a single Bi adatom at a close-packed step of Al(100) was studied in transition-state theory on PBEsol with r²SCAN+rVV10's prefactor (remark: the same calculation in r2SCAN+rVV10 missed its lab check on barriers), where its rate per path of hopping on the terrace (25 °C) equals 210 s⁻¹, its rate per path of hopping on the terrace (100 °C) equals 20000 s⁻¹, its rate per path of hopping on the terrace (250 °C) equals 3.5e+06 s⁻¹ and its rate per path of hopping on the terrace (400 °C) equals 6.1e+07 s⁻¹.

Within transition-state theory on r²SCAN+rVV10 with RPBE's prefactor, a single In adatom at a close-packed step of fcc Co(100) (remark: this method missed its lab check on barriers; the program warned about an electronic state) is found to have a rate per path of hopping on the terrace (25 °C) of 2.9e+07 s⁻¹, a rate per path of hopping on the terrace (100 °C) of 2.6e+08 s⁻¹, a rate per path of hopping on the terrace (250 °C) of 3.4e+09 s⁻¹ and a rate per path of hopping on the terrace (400 °C) of 1.4e+10 s⁻¹.